| Crystal | Symmetry | Theory | Result |
|---|---|---|---|
| Zr₄CN₃ | #221 | r²SCAN | field gradient Vzz (C) 0.00 ×10²¹ V/m²; field gradient Vzz (N) 0.22 ×10²¹ V/m²; field gradient's asymmetry (N) 0.00; quadrupole coupling size (N) 0.110 MHz; highest NQR line (N) 0.082 MHz |
| CdGaSbO₅ | #15 | r²SCAN | field gradient Vzz (Cd) 17.0 ×10²¹ V/m²; field gradient's asymmetry (Cd) 0.04; field gradient Vzz (Ga) 3.15 ×10²¹ V/m²; field gradient's asymmetry (Ga) 0.91; quadrupole coupling size (Ga) 13.0 MHz; highest NQR line (Ga) 7.37 MHz |
| Ti₂Mn₂IrPtAl₂ | #115 | r²SCAN | field gradient Vzz (Ti) -0.41 ×10²¹ V/m²; field gradient's asymmetry (Ti) 0.42; quadrupole coupling size (Ti) 2.47 MHz; highest NQR line (Ti) 0.519 MHz; field gradient Vzz (Al) 0.16 ×10²¹ V/m²; field gradient's asymmetry (Al) 0.78 |
| NaLaRu2O8 | P1 | r²SCAN | field gradient Vzz (Na) 0.63 ×10²¹ V/m²; field gradient's asymmetry (Na) 0.22; quadrupole coupling size (Na) 1.58 MHz; highest NQR line (Na) 0.794 MHz; field gradient Vzz (La) 9.96 ×10²¹ V/m²; field gradient's asymmetry (La) 0.32 |
| RbNaCd₃S₄ | #8 | r²SCAN+rVV10 | field gradient Vzz (Rb) 3.32 ×10²¹ V/m²; field gradient's asymmetry (Rb) 0.78; quadrupole coupling size (Rb) 10.7 MHz; highest NQR line (Rb) 5.88 MHz; field gradient Vzz (Na) 1.59 ×10²¹ V/m²; field gradient's asymmetry (Na) 0.33 |
| Pt₂Cu₂ZnGa₂ | #12 | r²SCAN | field gradient Vzz (Cu) -2.62 ×10²¹ V/m²; field gradient's asymmetry (Cu) 0.85; quadrupole coupling size (Cu) 13.9 MHz; highest NQR line (Cu) 7.77 MHz; field gradient Vzz (Zn) -4.30 ×10²¹ V/m²; field gradient's asymmetry (Zn) 0.72 |
| Sc₂Rh₃In₂ | #166 | r²SCAN | field gradient Vzz (Sc) 2.64 ×10²¹ V/m²; field gradient's asymmetry (Sc) 0.00; quadrupole coupling size (Sc) 14.1 MHz; highest NQR line (Sc) 3.01 MHz; field gradient Vzz (In) -11.1 ×10²¹ V/m²; field gradient's asymmetry (In) 0.00 |
| La₃AlGe | #69 | r²SCAN | field gradient Vzz (Al) -0.31 ×10²¹ V/m²; field gradient's asymmetry (Al) 0.05; quadrupole coupling size (Al) 1.09 MHz; highest NQR line (Al) 0.325 MHz; field gradient Vzz (Ge) 8.89 ×10²¹ V/m²; field gradient's asymmetry (Ge) 0.17 |
| KBaNpS₄ | #107 | r²SCAN+rVV10 | field gradient Vzz (K) -0.58 ×10²¹ V/m²; field gradient's asymmetry (K) 0.04; quadrupole coupling size (K) 0.840 MHz; highest NQR line (K) 0.420 MHz; field gradient Vzz (Ba) -5.14 ×10²¹ V/m²; field gradient's asymmetry (Ba) 0.03 |
| In₂WO₆ | #19 | r²SCAN | field gradient Vzz (W) 7.61 ×10²¹ V/m²; field gradient's asymmetry (W) 0.66 |
| FeCo2RhN | P4/mmm | r²SCAN | field gradient Vzz (Fe) -3.55 ×10²¹ V/m²; field gradient's asymmetry (Fe) 0.00; field gradient Vzz (Co) -1.37 ×10²¹ V/m²; field gradient's asymmetry (Co) 0.47; quadrupole coupling size (Co) 13.9 MHz; highest NQR line (Co) 2.91 MHz |
| Y6Pt2Te3Se | C2/m | r²SCAN+rVV10 | field gradient Vzz (Se) 2.22 ×10²¹ V/m²; field gradient's asymmetry (Se) 0.15 |
| HfFe4Zn8 | I4/mmm | r²SCAN | field gradient Vzz (Hf) 16.0 ×10²¹ V/m²; field gradient's asymmetry (Hf) 0.00; quadrupole coupling size (Hf) 1308 MHz; highest NQR line (Hf) 280 MHz; field gradient Vzz (Fe) -8.58 ×10²¹ V/m²; field gradient's asymmetry (Fe) 0.60 |
| CrRh₃ | #221 | r²SCAN | field gradient Vzz (Cr) 0.00 ×10²¹ V/m²; field gradient Vzz (Rh) -1.77 ×10²¹ V/m²; field gradient's asymmetry (Rh) 0.00 |
| Mg₄Ir₇Si₆ | #229 | r²SCAN | field gradient Vzz (Mg) 3.00 ×10²¹ V/m²; field gradient's asymmetry (Mg) 0.00; quadrupole coupling size (Mg) 14.5 MHz; highest NQR line (Mg) 4.34 MHz; field gradient Vzz (Si) -1.43 ×10²¹ V/m²; field gradient's asymmetry (Si) 0.00 |
| CuZn₈ | #139 | r²SCAN | field gradient Vzz (Cu) 0.15 ×10²¹ V/m²; field gradient's asymmetry (Cu) 0.00; quadrupole coupling size (Cu) 0.816 MHz; highest NQR line (Cu) 0.408 MHz |
| NiAs-type MgSe | P63/mmc | r²SCAN | field gradient Vzz (Mg) -0.22 ×10²¹ V/m²; field gradient's asymmetry (Mg) 0.00; quadrupole coupling size (Mg) 1.08 MHz; highest NQR line (Mg) 0.325 MHz; field gradient Vzz (Se) 0.97 ×10²¹ V/m²; field gradient's asymmetry (Se) 0.00 |
| Sc₄GaSnO | #63 | r²SCAN | field gradient Vzz (O) 3.33 ×10²¹ V/m²; field gradient's asymmetry (O) 0.02; quadrupole coupling size (O) 2.06 MHz; highest NQR line (O) 0.619 MHz |
| MgHf2In3 | Cmmm | r²SCAN | field gradient Vzz (Mg) 1.38 ×10²¹ V/m²; field gradient's asymmetry (Mg) 0.63; quadrupole coupling size (Mg) 6.66 MHz; highest NQR line (Mg) 1.87 MHz; field gradient Vzz (Hf) 9.91 ×10²¹ V/m²; field gradient's asymmetry (Hf) 0.29 |
| CsAcSnSe₃ | #11 | r²SCAN+rVV10 | field gradient Vzz (Cs) -5.07 ×10²¹ V/m²; field gradient's asymmetry (Cs) 0.31; quadrupole coupling size (Cs) 0.420 MHz; highest NQR line (Cs) 0.089 MHz; field gradient Vzz (Ac) 12.4 ×10²¹ V/m²; field gradient's asymmetry (Ac) 0.74 |
| Ba6Sc2W3O18 | R-3m | r²SCAN | field gradient Vzz (Sc) 0.87 ×10²¹ V/m²; field gradient's asymmetry (Sc) 0.00; quadrupole coupling size (Sc) 4.63 MHz; highest NQR line (Sc) 0.991 MHz |
| KTl₂Sn₂Br₇ | #44 | r²SCAN+rVV10 | field gradient Vzz (Sn) -8.26 ×10²¹ V/m²; field gradient's asymmetry (Sn) 0.63 |
| Mo₂Si | #140 | r²SCAN | field gradient Vzz (Mo) 4.30 ×10²¹ V/m²; field gradient's asymmetry (Mo) 0.92; quadrupole coupling size (Mo) 2.29 MHz; highest NQR line (Mo) 0.613 MHz; field gradient Vzz (Si) 3.52 ×10²¹ V/m²; field gradient's asymmetry (Si) 0.00 |
| Na₃Np₂NbN₆ | #2 | r²SCAN | field gradient Vzz (Nb) 7.90 ×10²¹ V/m²; field gradient's asymmetry (Nb) 0.73; quadrupole coupling size (Nb) 61.1 MHz; highest NQR line (Nb) 9.73 MHz |
| Ti₂Ni₃CuAl₂ | #156 | r²SCAN | field gradient Vzz (Cu) -2.28 ×10²¹ V/m²; field gradient's asymmetry (Cu) 0.00; quadrupole coupling size (Cu) 12.2 MHz; highest NQR line (Cu) 6.08 MHz |
| CaZnSiO₄·H₂O | #9 | r²SCAN | field gradient Vzz (Ca) -1.66 ×10²¹ V/m²; field gradient's asymmetry (Ca) 0.83; quadrupole coupling size (Ca) 1.64 MHz; highest NQR line (Ca) 0.326 MHz; field gradient Vzz (Zn) -3.59 ×10²¹ V/m²; field gradient's asymmetry (Zn) 0.43 |
| RbK₂PaF₈ | #119 | r²SCAN | field gradient Vzz (Rb) -3.44 ×10²¹ V/m²; field gradient's asymmetry (Rb) 0.00; quadrupole coupling size (Rb) 11.1 MHz; highest NQR line (Rb) 5.54 MHz; field gradient Vzz (Pa) 1.31 ×10²¹ V/m²; field gradient's asymmetry (Pa) 0.00 |
| stannite Cu₂HgSnSe₄ | #121 | r²SCAN | field gradient Vzz (Cu) -0.66 ×10²¹ V/m²; field gradient's asymmetry (Cu) 0.00; quadrupole coupling size (Cu) 3.53 MHz; highest NQR line (Cu) 1.76 MHz; field gradient Vzz (Sn) -2.22 ×10²¹ V/m²; field gradient's asymmetry (Sn) 0.00 |
| SrPd₂F₁₁ | #140 | r²SCAN | field gradient Vzz (Sr) 2.38 ×10²¹ V/m²; field gradient's asymmetry (Sr) 0.00; quadrupole coupling size (Sr) 17.5 MHz; highest NQR line (Sr) 2.92 MHz |
| Ca₆Pd₂O | #14 | r²SCAN | field gradient Vzz (O) 1.38 ×10²¹ V/m²; field gradient's asymmetry (O) 0.59; quadrupole coupling size (O) 0.854 MHz; highest NQR line (O) 0.242 MHz |
| MnInMoF₆ | #163 | r²SCAN+U | field gradient Vzz (F) 6.29 ×10²¹ V/m²; field gradient's asymmetry (F) 0.92 |
| Ca₅Ni₂ | #15 | r²SCAN | field gradient Vzz (Ni) -1.94 ×10²¹ V/m²; field gradient's asymmetry (Ni) 0.73; quadrupole coupling size (Ni) 7.59 MHz; highest NQR line (Ni) 4.12 MHz |